Task: estimate the HSE06 result for Tl3Ac2PuS6 (space group C2/m).
Answer: calculated VBM–CBM gap 2.97 eV